formula	case	theory	remark	E(pre-reaction complex) − E(empty glass) − E(free molecule) [eV]
a-SiO₂ (1 OH per 6 Si, Si₃₆O₇₅H₆ supercell)	reaction Si-O + HCl → Si-Cl + H-O of one molecule with one Si-O bond, at one 1.64 Å bond picked for a low transition state, with the attacked Si bonded to 4 O, and the leaving O to 2 Si at an angle of 125° to the bond	r²SCAN+rVV10	not checked against measurements; the glass is a bond-switching model	-0.43
hydrogenated amorphous silicon carbonitride (SiCN:H) with 39% H (modelled as Si36N22C28H54)	reaction Si-N + HCl → Si-Cl + H-N of one molecule with one Si-N bond, at one 1.77 Å bond picked as typical, with the attacked Si bonded to 1 N and 3 C, and the leaving N to 3 Si at angles of 113° and 119° to the bond	rev-vdW-DF2 on r²SCAN+rVV10 geometries	not checked against measurements; the glass is a bond-switching model	-0.40
Si₃₂C₁₆O₄₈H₃₂ model of organosilicate glass (SiCOH) in which one bridge in four is CH₂	reaction Si-C + HCl → Si-Cl + H-C of one molecule with one Si-C bond, at one 1.86 Å bond picked as typical, with the attacked Si bonded to 2 O and 2 C, and the leaving C to 2 H and 2 Si at angles of 107°, 110° and 115° to the bond	r²SCAN+rVV10	not checked against measurements; the glass is a bond-switching model	0.04
fluorosilicate glass (SiOF) with 7% F (modelled as Si36F8O68)	reaction Si-O + HCl → Si-Cl + H-O of one molecule with one Si-O bond, at one 1.62 Å bond picked as typical, with the attacked Si bonded to 4 O, and the leaving O to 2 Si at an angle of 142° to the bond	r²SCAN+rVV10	not checked against measurements; the glass is a bond-switching model	-0.48